First-principles data

Formula & Space group & System & Functional & Remark & Result \\
\hline
orthorhombic Ba3CaTe4 & Cmmm & +2% biaxial strain in the (001) plane, other dimensions held & DFT (LDA) & - & energy relative to the unstrained cell 7.442 meV/atom; mean in-plane stress, positive in tension 1.582 GPa \\
rhombohedral Ga2In2S3Se & R3m & - & rev-vdW-DF2 & doubtful: it includes the strain energy of another functional's geometry & energy of formation -0.60 eV per atom \\